Calculated properties

Pb5Se4Te in I4/mmm, (001) surface, 15.4 Å film; HISS; theoretical VBM–CBM gap: 0.85 eV
BaPd2GeAs in I4/mmm; HSE06; theoretical VBM–CBM gap: 0.00 eV
HfCoSi in Pnma, No. 62; HISS; theoretical VBM–CBM gap: 0.00 eV
TaNbMoS<sub>5</sub>Se in P1, No. 1; TASK; theoretical VBM–CBM gap: 0.00 eV
Ca<sub>6</sub>GaAl in I4/mmm, No. 139, (100) slab, 10.5 Å film; HSE06; theoretical VBM–CBM gap: 0.00 eV
Pd<sub>2</sub>SeS<sub>3</sub> in P2<sub>1</sub>, No. 4, (100) slab, 5.8 Å film; PBEsol; theoretical VBM–CBM gap: 0.70 eV
Cd2Mg2SSe3 in Cm; rSCAN; theoretical VBM–CBM gap: 1.75 eV
CaY<sub>2</sub>Ag<sub>6</sub> in P6/mmm, No. 191, (10-10) slab, 21.0 Å film; HSE06; theoretical VBM–CBM gap: 0.00 eV
Mo2RuCu in P4mm, (110) surface, 6.7 Å film; HISS; theoretical VBM–CBM gap: 0.00 eV
Hf<sub>2</sub>ZrSe<sub>4</sub>Te<sub>2</sub> in Cm, No. 8, two-dimensional structure, 1 layer; HSE06+D3; theoretical VBM–CBM gap: 0.58 eV
Sc<sub>3</sub>Sb<sub>2</sub>S in P-3m1, No. 164; HISS; theoretical VBM–CBM gap: 0.00 eV
Ba<sub>2</sub>RhNi in R3m, No. 160, (11-20) slab, 8.5 Å film; HSE06; theoretical VBM–CBM gap: 0.00 eV
MnCo<sub>4</sub> in I4/m, No. 87, (101) slab, 8.7 Å film; HSE06; theoretical VBM–CBM gap: 0.00 eV
Sn<sub>2</sub>Se<sub>3</sub> in P-3m1, No. 164, two-dimensional structure, 1 layer; HSE12s; theoretical VBM–CBM gap: 0.00 eV
Ru<sub>4</sub>Ir<sub>4</sub>Co in I4/mmm, No. 139; r2SCAN; theoretical VBM–CBM gap: 0.00 eV
NiHfAs<sub>2</sub>, (100)-oriented film, about 10 Å thick (on the ordered crystal's own axes); HSEsol; theoretical VBM–CBM gap: 0.00 eV
SrFeO<sub>6</sub>I in P312, No. 149; r2SCAN (remark: not the ground state); theoretical VBM–CBM gap: 1.23 eV
Hf<sub>2</sub>Si in I4/mcm, No. 140; HSE06; theoretical VBM–CBM gap: 0.00 eV
Hf<sub>2</sub>Zr<sub>3</sub>Se<sub>10</sub> in C2/m, No. 12, two-dimensional structure, 2 layers; r²SCAN+D3(BJ)-ATM; theoretical VBM–CBM gap: 0.79 eV
BaMgAg<sub>2</sub>In in I-4m2, No. 119, (100) slab, 6.8 Å film; LDA; theoretical VBM–CBM gap: 0.00 eV
Ba<sub>2</sub>PdTe in Imma, No. 74; HSE06; theoretical VBM–CBM gap: 0.83 eV
beta-ZrMo<sub>2</sub>O<sub>8</sub>; GW (G0W0 from r²SCAN); theoretical VBM–CBM gap: 4.66 eV
Y<sub>2</sub>IrIn in P4/mmm, No. 123, (110) slab, 12.1 Å film; HSE06; theoretical VBM–CBM gap: 0.00 eV
CdZn<sub>4</sub>Se<sub>3</sub>Te<sub>2</sub> in Imm2, No. 44, (010) slab, 6.3 Å film; HSE06; theoretical VBM–CBM gap: 2.07 eV